According to vdW-DF3-opt1, AgInBi (Immm) (remark: doubtful: it includes the strain energy of another functional's geometry) has a formation energy of 0.04 eV atom⁻¹. According to r²SCAN+rVV10, the Y-Ir-Ni compound Y₂IrNi (#38) has a formation energy of -0.64 eV atom⁻¹. At the WC level, Cd₂HgZn₃S₆ (cadmium mercury zinc sulfide) (#6) shows a formation energy of -0.73 eV atom⁻¹. At the PBEsol level, LaY₄Bi₄Sb (lanthanum yttrium bismuth antimonide) (#71) shows a formation energy of -1.02 eV atom⁻¹. According to OFR2, Ca₄Co₄BC₃ (#107) (remark: doubtful: it includes the strain energy of another functional's geometry) has a formation energy of -0.24 eV atom⁻¹. According to r²SCAN+SOC, Ag3TeSe4 (Pmn21) (remark: doubtful: it includes the strain energy of another functional's geometry) has a formation energy of 0.02 eV atom⁻¹. According to PET-OMAD-S (machine-learned potential), Cs₂Y₂S₃Te (#156) has a formation energy of -1.77 eV atom⁻¹. At the r²SCAN+SOC level, Ca₃Ir₂Ge₄ (calcium iridium germanide) (#12) (remark: doubtful: it includes the strain energy of another functional's geometry) shows a formation energy of -0.71 eV atom⁻¹. According to PET-OMat-S (machine-learned potential), the Ti-Co-Al compound Ti₅Co₄Al (#123) has a formation energy of -0.38 eV atom⁻¹. At the SCAN level, BeGaSiN₃ (#9) (remark: doubtful: it includes the strain energy of another functional's geometry) shows a formation energy of -1.06 eV atom⁻¹. At the SOGGA level, tetragonal Heusler FeRh₂Sn (remark: doubtful: it includes the strain energy of another functional's geometry) shows a formation energy of -0.31 eV atom⁻¹. According to HSE06, Sr₇CaNi₂S₁₂ (strontium calcium nickel sulfide) (#155) has a formation energy of -1.62 eV atom⁻¹. At the r²SCAN+D3(BJ)-ATM+SOC level, the Ba-Au-Ga compound BaAu₂Ga₂ (#139) shows a formation energy of -0.63 eV atom⁻¹. According to HSE06, the Sc-Ru-Sn compound ScRu₃Sn₂ (#164) (remark: doubtful: it includes the strain energy of another functional's geometry) has a formation energy of -0.63 eV atom⁻¹. According to PBEsol, the Hf-Pt-Ga compound Hf₂PtGa₂ (#12) has a formation energy of -0.74 eV atom⁻¹. At the r2SCAN level, Co₆Ga₄SnGe₃ (cobalt gallium tin germanide) (#5) shows a formation energy of -0.05 eV atom⁻¹.